Calculated properties

Formula & System & Functional & Remark & Difference in gas-referenced transition-state energy between the covered and clean surfaces (covered − clean) [eV] \\
\hline
the reaction (CH3)2NNH2* → N(CH3)2* + NH2* on Ru(0001) precovered with 0.6 cymene per nm² & 1.59 nm² cell, cymene: p-cymene & optB88-vdW//rev-vdW-DF2 & the same calculation in rev-vdW-DF2 missed its lab check on clean surfaces' barriers; the clean surface's cell may differ in width & 0.23 \\
Mo(acac)3* → Mo(acac)2* + acac* on B-precovered Mo(110) (24.0 B/nm²) & 1.75 nm² cell, acac: acetylacetonate & optB88-vdW//rev-vdW-DF2 & the same calculation in rev-vdW-DF2 missed its lab check on clean surfaces' barriers; the search may have missed a lower arrangement of the layer; DFT didn't follow the whole path; it binds differently on the clean surface & 3.79 \\
the reaction (CH3)2NNH2* → N(CH3)2* + NH2* on Ir(111) precovered with 7.8 NH per nm² & 1.03 nm² cell & optB88-vdW//rev-vdW-DF2 & the same calculation in rev-vdW-DF2 missed its lab check on clean surfaces' barriers; the layer has a lower arrangement that the search missed; it binds differently on the clean surface & 1.59 \\